Computed values

La<sub>5</sub>Te<sub>4</sub>I (I4/m, No. 87)
functional: r2SCAN+rVV10
bulk modulus B<sub>0</sub>: 57 GPa